Simulation summary

nickel vacancy diffusion along the Σ3(111)[1-10] STGB in CsCl-structured NiAl by DFT-PBEsol (remark: not checked against measurements) -> migration energy along [1-10] 2.20 eV, migration energy along [11-2] 2.20 eV, lowest activation energy for migration along the boundary minus that in the bulk -0.44 eV, migration barrier in the easiest direction minus the bulk's, plus the segregation energy -0.63 eV
zinc blende GaP (F-43m), lithium interstitial migration, path: the lowest for long-range travel, charge +1 by DFT (r2SCAN) (remark: not checked against measurements) -> migration barrier 0.65 eV, migration volume (positive if pressure raises the barrier) 2.1 Å^3, biaxial strain sensitivity of the activation energy for migration, (001) plane, tension positive -13 meV/%, min. dE_m/dε over orientations (uniaxial stress ∥ [110], tensile ε > 0) -17 meV/%, max. dE_m/dε over orientations (uniaxial stress ∥ [110], tensile ε > 0) 4 meV/%
AlSc (Pm-3m), Sc_i center by DFT (r2SCAN) (remark: this method missed its lab check on diffusion in compounds; its lowest form is Sc on Al's site plus Al interstitial; a lower path may exist; uses lower magnetic states in which it wasn't relaxed) -> migration barrier 1.28 eV, activation enthalpy of diffusion, ΔH_f + ΔH_m, at stoichiometry and 300 °C 5.09 eV, migration barrier relative to the lowest metastable state along the path 0.87 eV
CoSi2 (Fm-3m), germanium interstitial migration by DFT (r2SCAN) (remark: not checked against measurements; a lower, disordered structure isn't counted) -> migration barrier in all three dimensions 3.06 eV, solution energy at the highest saddle point, relative to bulk Ge 5.11 eV